DFT results

| Crystal | Symmetry | Case | Theory | Remark | Result |
|---|---|---|---|---|---|
| amorphous HfO2 with 6.7 F per nm² | - | reaction Hf(C2H5)2* + F* + Zn(C2H5)2(g) → Hf(C2H5)3* + ZnF(C2H5)(g) at a top Hf atom (originally bonded to 5 F and 1 O), 1.19 nm² cell | r²SCAN+rVV10 | not checked against measurements; a state may be metastable; one patch of a glass that a learned potential made; the surface is metastable, as it has a lower form | reaction energy for uptake of the ligand 1.56 eV |
| the reaction Al(CH3)3* + RuCl2(CO)3* → Al(CH3)3Cl* + RuCl(CO)3* on Ru(0001) | - | - | harmonic transition-state theory on RPBE//rev-vdW-DF2 | a bond is so stretched that an adsorbate may be little more than its pieces; only an estimate, as no saddle converged; further bonds break past the saddle | log10 kb (s⁻¹ per site, unit coverages) at 300 °C 0.2 |
| substitutional O at a site 2.5 Å below the Cu(110) surface | - | relaxed O position: off-site | rev-vdW-DF2 | this method missed its lab check on pure metals | substitution energy ΔE_sub (O reservoir: H2O gas minus H2, Cu reservoir: solid Cu) 2.48 eV; E_seg (vs. equivalent site 3.7 Å deep, negative when this site is preferred) -0.04 eV |
| rutile SnO2 | P42/mnm | F migration by the vacancy mechanism, path: the lowest for long-range travel, on O's site, paired with a vacancy of O, charge +3 | DFT (PBEsol) | the pair may not be bound; not checked against measurements | migration barrier 1.36 eV |
| reaction NbF3⁺(g) → NbF2⁺(g) + F(g) | - | - | ωB97M-V//ωB97X-D3(BJ) | not checked against measurements | 0 K dissociation energy 5.32 eV |
| rock salt AlN with Mg on 8.33% of the cation sites and Ta on 4.17% of the cation sites | - | stress-free, one quasi-random Al42Mg4Ta2N48 cell | HSE06 on r²SCAN+rVV10 geometries | this method missed its lab check | theoretical VBM–CBM gap (counting any defect levels) 2.93 eV |
| polar orthorhombic (Pca21) Hf0.5Zr0.5O2 with Gd on 6.25% of the cation sites, Ce on 3.12% of the cation sites and compensating vacancies on 1.56% of the O sites | - | stress-free, one quasi-random Zr15Hf14Gd2CeO63 cell, uniform polarization reversal with oxygen crossing the cation planes, through Pbcm | DFT (PBEsol) | not checked against measurements | activation barrier for ferroelectric switching 143.0 meV per formula unit; total energy change on polarization reversal with the dopant configuration frozen 17.6 meV per formula unit; spontaneous polarization Ps (half the switched charge along c) 67.9 μC/cm² |
| Ru in place of one Si atom in the top plane of the Ru/Si-terminated CsCl-type RuSi(110) surface | - | - | RPBE on rescaled rev-vdW-DF2 geometries | the same calculation in rev-vdW-DF2 missed its lab check on pure metals | substitution energy of Ru for Si relative to bulk Ru and bulk Si 2.30 eV; E_seg (vs. equivalent site 4.2 Å deep, negative when this site is preferred) -0.56 eV |